{"formula": "the gas-phase dissociative electron attachment e⁻ + WCpH → WH + Cp⁻", "xc": "CCSD(T)//ωB97X-D3(BJ)", "remark": "not checked against measurements", "thermodynamic threshold (T = 0 K) [eV]": 2.34}
{"formula": "non-crystalline In-Ga oxide of metal composition In:Ga = 1:2", "case": "O atom (bonded to 3 Ga; 2.50 Å from the defect) at an O vacancy holding two H (charge 0; as two H on metals; the missing O was bonded to 4 Ga; nearest metals Ga at 1.6 Å, Ga at 2.1 Å, Ga at 2.3 Å, Ga at 2.3 Å and Ga at 3.2 Å)", "xc": "r²SCAN", "remark": "such values missed their lab check; a learned potential made the glass", "¹⁷O QCC (C_Q) [MHz]": 6.01, "quadrupolar asymmetry": 0.06}
{"formula": "Mo(110) (clean surface)", "case": "reaction Si(NCO)4 → Si(NCO)3* + NCO*, 1.12 nm² cell, gas at 10 Pa", "xc": "transition-state theory on optB88-vdW//r2SCAN+rVV10", "remark": "r2SCAN+rVV10 missed its lab check on sticking probabilities; the product can fall back, so it assumes a further step that takes 1 s", "lg(r_net / s⁻¹) per site, competing pathways excluded, T = 150 °C": -1.4, "lg(r_net / s⁻¹) per site, competing pathways excluded, T = 250 °C": -1.0, "lg(r_net / s⁻¹) per site, competing pathways excluded, T = 350 °C": -0.8, "lg(r_net / s⁻¹) per site, competing pathways excluded, T = 450 °C": -0.6}
{"formula": "HfSiO4 glass", "case": "one Ne atom, at one cell's lowest site, centred 3.07 Å from the nearest atom of the undisturbed glass, closest contact Ne to O 3.09 Å", "xc": "r2SCAN on r2SCAN+rVV10 geometries", "remark": "not checked against measurements; a learned potential made the glass", "dissolution energy (referenced to the free gas, negative if favorable) [eV]": -0.08}